Computed values

Calculations on As_N in gallium nitride (charge +1, spin 1/2, about C1 symmetry, nucleus: Ga with 3 N at 1.92 to 1.93 Å and 1 As at 2.28 Å, 2.28 Å from the atom with the most spin) with PBEsol on HSE06 geometries yield a ⁶⁹Ga quadrupole coupling constant of 12.7 MHz and a local spin population from Voronoi analysis of 0.006 electrons.

With LDA, we obtain for a rutile TiO2 supercell (16 formula units) containing 1 oxygen vacancy and 2 Al substituting for Ti (lowest arrangement found, (100) film at -1% biaxial strain, space group Cm, the ideal rutile cell's axes, single domain at 0 K and fixed strain) (remark: the same calculation in r2SCAN+rVV10 missed its lab check; the rutile cell can't hold a distortion that may lower it; undoped rutile TiO2 comes out much too soft) an out-of-plane ε_r between E = −1 and +1 MV/cm of 72.4, an electric-field-induced polarisation at 1 MV/cm along the stiffer of the two film-normal directions of 6.26 μC/cm2 and an ESD (1 MV/cm, field normal to film, stiffer sense) of 3.07 J/cm³.

Calculations on the aqueous Ge(OH)F2-OGe(OH)3 + HF + H3O⁺ reaction (Ge–O cleavage, GeO2 cluster model) (3 further explicit waters, etchant at 1 mol/L, its parts already together, associative path) with r2SCAN-D4/SMD//B3LYP-D4 (remark: this method missed its lab check) yield a G_rel of the product complex (25 °C, reference: infinitely separated reactants) of -5.4 kJ/mol.

With vdW-DF2, we obtain for MeNH2 adsorbed on bare NiAl(110) (coverage 1.08 per nm², intact) a shortest adsorbate–surface N–Al distance of 2.14 Å.

Calculations on F_i in alpha-quartz silica with HSE06 (remark: a lower state may be missing; the host's gap may be too narrow; this method missed its lab check) yield a (0/-) acceptor level above the valence band of 2.06 eV and a (0/-) acceptor level below the conduction band of 5.76 eV.

With RPBE//rev-vdW-DF2, we obtain for the reaction Mo(N(CH3)2)4* + O* → Mo(CH3NCH2)(N(CH3)2)3* + OH* on Mo(321) (remark: this method puts whole depositions too far uphill) a reaction energy for separately adsorbed reactants and products of -0.51 eV.

With RPBE, we obtain for H2S adsorbed on the clean Ni(111) surface (coverage 1.20 per nm², intact) (remark: at best metastable, as a reacted form is lower in r2SCAN+rVV10) a shortest adsorbate–surface S–Ni distance of 2.20 Å.

With HSE06 on r2SCAN geometries, we obtain for an O atom (neighbours Zn at 1.97 Å (which has 4 O), In at 2.02 Å (5 O), In at 2.11 Å (5 O); H at 1.98 Å; 1.98 Å from the defect) with the most spin in its sphere at interstitial H (charge 0; as H on metal; nearest metals In at 2.1 Å, In at 2.7 Å, In at 2.8 Å, Zn at 3.0 Å and In at 3.4 Å) in amorphous InGaZnO4 of low density (5.53 g/cm³) (remark: a learned potential made the glass; this form is never the stable one in HSE06) an integrated s spin density within the atom's PAW sphere of 0.009 electrons and a p-orbital spin population in the atom's PAW sphere of 0.272 electrons.

Calculations on an ordered monolayer of the sulfonic acid C6H6O3S (R-SO3H → RSO3* + H*, R = phenyl, H* on a surface anion) on clean (111) facet of Cu2O with optB88-vdW on rev-vdW-DF2 geometries (remark: this kind of calculation missed its lab check; a non-stoichiometric surface may be more stable; at one density or more, not every molecule is bonded to the surface; at one density or more, protons moved, so the layer isn't quite the equation's product; at one density or more, includes a rearrangement of the surface) yield a preferred areal density based on per-molecule energy (3.23 versus 4.84) of 3.23 molecules/nm².

With PBE0-D3(BJ)//ωB97X-D3(BJ), we obtain for the gas-phase dissociative electron attachment e⁻ + RuCp(allyl) → Ru(allyl)⁻ + Cp (remark: not checked against measurements; a ground state's spin is unsure; lacks the spin-orbit correction) a 0 K thermochemical limit for the reaction of 3.91 eV.

With ωB97M-V//ωB97X-D3(BJ), we obtain for gaseous Al(O2CH)2 (name: bis(formato)aluminium) an energy change of the cation on relaxation from the neutral geometry of -1.57 eV and an anion energy change on relaxation from the neutral geometry (with rearrangement) of -1.04 eV.

Calculations on HCl/Si(100) at a coverage of 0.8 HCl per nm², starting from the clean p(2×2) buckled-dimer surface (1.18 nm² cell) with r2SCAN+rVV10 (remark: from a provisional projection) yield a mean H-Si ICOHP for added hydrogen bonded to 1 Si of -6.09 eV and a mean ICOBI per H–Si bond, added H with 1 Si neighbors of 0.94.

Calculations on the reaction Si-H* + aniline → Si-NHPh* + H2 on 4H-SiC(0001), with one H on each top Si atom (0.98 nm² cell) with r2SCAN+rVV10 (remark: not checked against measurements; on the hexagonally stacked one of this polytype's two terraces) yield a ΔE, separated reactants → adsorbed products of -0.33 eV, a ΔE_rxn (separated reactants → separated products) of -0.29 eV and a gaseous product desorption energy of 0.05 eV.

With scalar-relativistic r2SCAN, we obtain for an isolated pair of neutral Mg and Kr atoms (lowest electronic state found, classical scattering by the repulsive part of the potential, Kr striking Mg at rest, by laboratory energy) (remark: not checked against measurements) a nuclear stopping cross-section ε_n at an incident energy of 445 eV of 559 eV Å², a nuclear stopping cross-section ε_n at an incident energy of 1334 eV of 908 eV Å², a nuclear stopping cross-section ε_n at an incident energy of 4448 eV of 1480 eV Å² and a nuclear stopping cross-section ε_n at an incident energy of 13343 eV of 2010 eV Å².

With PBE0-D3(BJ)/SMD//B3LYP-D4, we obtain for Ge–Sn oxidation by H2O2(aq) in GeSn modeled as the GeF3-SnH3 cluster (3 further explicit waters, etchant at 1 mol/L, multistep oxidation) (remark: this method missed its lab check; the vibrations don't confirm a saddle) an activation free energy from the separated reactants to the first transition state (Sn–O bond formation) at 25 °C of 41.8 kJ/mol.

Calculations on tricarbonyl(trimethylenemethane)ruthenium adsorbed on a full inhibitor layer of butanethiol (bound by BuSH → C4H9S* + ½ H2; 5.7 per nm²), less one molecule per cell, on bare Ru(0001) surface (1.57 nm² cell) with optB88-vdW//r2SCAN+rVV10 (remark: not checked against measurements; the adsorbed precursor has a lower state, perhaps behind a barrier) yield an energy change on adsorption of the intact molecule (negative if bound) of -0.69 eV.

With LAK on r2SCAN geometries, we obtain for the 36 Zn atoms in amorphous indium gallium zinc oxide with an atomic ratio of In:Ga:Zn = 5:1:6 (defect-free, quenched sample 2) (remark: such values missed their lab check; a learned potential made the glass) an all-site mean magnitude of C_Q (eQV_zz/h) for ⁶⁷Zn of 21.0 MHz, a mean absolute ⁶⁷Zn quadrupolar coupling constant C_Q over the 29 sites coordinated by 4 O atoms of 21.8 MHz and a mean absolute ⁶⁷Zn quadrupolar coupling constant C_Q over the 7 sites coordinated by 5 O atoms of 17.4 MHz.

Calculations on a Ga atom (bonded to 4 O; 3.35 Å from the defect) at an O vacancy holding two H (charge +2; as one H on metal and a hydroxyl; the missing O was bonded to 1 In and 2 Ga; nearest metals Ga at 1.6 Å, Ga at 2.0 Å, In at 2.6 Å, Ga at 3.2 Å and Ga at 3.3 Å) in amorphous In-Ga-Zn oxide (In:Ga:Zn = 1:4:1) with r2SCAN (remark: not checked against measurements; a learned potential made the glass; without the cell's charged background, about 0.2 eV higher per unit of positive charge; with the core hole its sign may differ) yield a Ga 1s BE shift (initial state only) vs. mean Ga BE of the defect-free film of -0.28 eV and a defect-induced initial-state shift in the Ga 1s binding energy of the same atom of 0.24 eV.

With transition-state theory on r2SCAN+rVV10, we obtain for the reaction O-[C3H9Si]* + MoO2Cl2 → O-MoOCl2(O[C3H9Si])* at a full inhibitor layer of (dimethylamino)trimethylsilane (bound by SiMe3(NMe2) + H* → SiC3H9* + C2H7N; 2.0 per nm²) on β-Si3N4(0001) surface terminated with 6.0 OH nm⁻² and 6.0 NH nm⁻² (1.50 nm² cell, gas at 10 Pa) (remark: not checked against measurements; the slab has a lower form; with estimated vibrations) a lg(r_net / s⁻¹) per site, competing pathways excluded, T = 250 °C of -20.6, a lg(r_net / s⁻¹) per site, competing pathways excluded, T = 400 °C of -16.1 and a lg(r_net / s⁻¹) per site, competing pathways excluded, T = 550 °C of -13.2.

With LC-ωPBE-D3(BJ)/SMD//B3LYP-D4 with no outer waters and a literature proton hydration energy, we obtain for the conversion of aqueous [Sn(H2O)5]²⁺ to [Sn(OH)(H2O)3]⁺ and H⁺ accompanied by loss of one H2O (remark: the same calculation in ωB97M-V/SMD missed its lab check; the method's mean absolute error on like measurements is 4.1 log units) an acid dissociation exponent at 25 °C of -1.0.

With r2SCAN+rVV10, we obtain for Se-doped wurtzite ZnO (4.17% anion substitution) (stress-free, Zn48O46Se2 cell) (remark: this method missed its lab check) a high-frequency dielectric constant perpendicular to the c axis of 4.55 and an ε_∞ parallel to c of 4.68.

With r2SCAN+rVV10, we obtain for monoclinic P21/c HfO2 with 3.12% cation-site Ba doping and 1.56% of O sites vacant for charge compensation (clamped to the polar phase's (111) plane at -1% biaxial strain, in its own lowest orientation, one quasi-random Hf31BaO63 cell) an ECN(Ba) of 5.7, a mean Ba bond length of 2.535 Å, an ECN(Hf) of 6.2, a mean Hf bond length of 2.110 Å, an ECN(O) of 3.2 and a mean O bond length of 2.114 Å.

Calculations on P_O in α-beryllium oxide (charge -1, no free-carrier scattering, 1e20 defects/cm³) with r2SCAN + T-matrix and Boltzmann transport (remark: this method missed its lab check on dopants that give free carriers; the change in the bonds probably reaches beyond the atoms calculated) yield a mean phonon-defect scattering rate at 3 THz (mass perturbation only) of 0.15 ns⁻¹, a mean phonon-defect scattering rate at 4 THz (mass perturbation only) of 0.51 ns⁻¹, a mean phonon-defect scattering rate at 6 THz (mass perturbation only) of 3.7 ns⁻¹, a mean phonon-defect scattering rate at 8 THz (mass perturbation only) of 21 ns⁻¹, a mean phonon-defect scattering rate at 12 THz (mass perturbation only) of 40 ns⁻¹ and a mean phonon-defect scattering rate at 16 THz (mass perturbation only) of 45 ns⁻¹.

Calculations on the SnS monolayer (SnS structure type) (at +4% biaxial strain, relaxed from a polar start) with HSE06 on r2SCAN+rVV10 geometries (remark: not checked against measurements) yield a VB edge position at Γ relative to E_vac on the upper side of -5.342 eV and a conduction band minimum relative to the vacuum above (at 0.78 of the way from Γ to X) of -2.938 eV.

Calculations on Zn_Rh at the unstable stacking fault along the 1/6[11-2] slip path on (111) in rhodium in Fm-3m with r2SCAN yield a Bader charge on Zn at the site closest to the fault plane of 0.50 e, a d_min(Zn–X) at the site nearest the fault plane, X = any neighboring atom of 2.634 Å, a Q_Bader(Zn), far from the fault of 0.52 e, a Zn nearest-neighbour distance far from the fault plane of 2.684 Å and a relaxation volume at a bulk-like site far from the fault plane of -0.3 Å³.

Calculations on a free pair of neutral bromine and antimony atoms (lowest electronic state found, head-on collision, by centre-of-mass energy) with scalar-relativistic CCSD(T) (remark: not checked against measurements) yield a closest-approach distance at 1 eV of 1.973 Å, a closest-approach distance at 3 eV of 1.887 Å, a closest-approach distance at 10 eV of 1.711 Å, a closest-approach distance at 30 eV of 1.481 Å, a closest-approach distance at 100 eV of 1.183 Å and a closest-approach distance at 300 eV of 0.925 Å.

Calculations on the gas-phase reaction Zr(NHtBu)(OMe)3 → Zr(NH2)(OMe)3 + Me2C=CH2 with r2SCAN-D4//PBE0-D3(BJ) (remark: not checked against measurements) yield a one-step activation enthalpy at 298 K of 274.6 kJ/mol.

With LAK on r2SCAN geometries, we obtain for an O atom (bonded to 1 In and 2 Ga; to 2 In and 2 Ga without the defect; 3.28 Å from the defect) at an O vacancy holding one H (charge -1; as H on metal; the missing O was bonded to 2 In, 1 Ga and 1 Zn; nearest metals In at 2.1 Å, Zn at 2.1 Å, Ga at 2.1 Å, In at 2.2 Å and Zn at 3.3 Å) in amorphous In-Ga-Zn oxide (In:Ga:Zn = 2:1:3) (remark: such values missed their lab check; a learned potential made the glass; metals trap two of the electrons, and in HSE06 such forms are almost never as stable as charge +1; includes a lasting rearrangement of the glass; the sign means little, as η is near 1) a NQCC C_Q for ¹⁷O of -2.77 MHz.

Calculations on Hf2Pd in Fd-3m (r2SCAN structure) with LAK (remark: it has a gap, or nearly one, in some functional, so may be no metal) yield a product of bulk resistivity and electron mean free path, ρ₀λ, for constant mean free path of 40.0 ×10⁻¹⁶ Ω m².

With transition-state theory on optB88-vdW//r2SCAN+rVV10, we obtain for the reaction Ru(EtCp)2 → C14H17Ru* + H* (by C-H scission; Ru(EtCp)2 = bis(ethylcyclopentadienyl)ruthenium) at a full inhibitor layer of butylamine (bound by BuNH2 → C4H10N* + ½ H2; 6.1 per nm²) on bare Cu(111) surface (1.48 nm² cell, gas at 10 Pa) (remark: not checked against measurements; a surface atom is drawn up, over an unknown barrier; an inhibitor lifts off the surface, over an unknown barrier; from a constrained structure, not a true saddle; includes a rearrangement of the surface; the final products' energy is unknown; with estimated vibrations) a lg(r_net / s⁻¹) per site, competing pathways excluded, T = 150 °C of -27.0, a lg(r_net / s⁻¹) per site, competing pathways excluded, T = 250 °C of -21.9 and a lg(r_net / s⁻¹) per site, competing pathways excluded, T = 350 °C of -18.5.

With LAK on r2SCAN geometries, we obtain for a Ga atom (neighbours O at 1.79, 1.83, 1.92 and 1.93 Å; nearest metal Zn at 2.93 Å; 2.41 Å from the defect) at interstitial H (charge +1; as a hydroxyl; nearest metals Ga at 2.4 Å, Zn at 2.5 Å, Zn at 2.6 Å, Ga at 2.8 Å and Zn at 3.1 Å) in amorphous gallium zinc oxide with an atomic Ga:Zn ratio of 1:2 (remark: such values missed their lab check; a learned potential made the glass) a ⁷¹Ga C_Q of 21.8 MHz and an EFG asymmetry parameter η of 0.68.

With LAK on r2SCAN geometries, we obtain for Sb-doped In2O3 (Ia-3, 9.5×10²⁰ cm⁻³, 3.12% of In sites substituted) (periodic array of neutral dopants, site beside 6 O, at the undoped r2SCAN lattice, site symmetry -3, no spin-orbit coupling) (remark: the same calculation in HSE06 missed its lab check; another form is close in energy, and other methods may prefer it) a calculated band-gap change ΔE_g for jellium electron doping of the pure host to the same carrier concentration of -0.015 eV, an increase in the optical gap ΔE_g,opt (undoped host, equal electron density in jellium) of 1.671 eV, an electron optical effective mass (undoped host, same electron concentration, jellium background) of 0.462 m₀ and an unscreened ω_p of the jellium-compensated pristine host at equal electron concentration of 2.39 eV.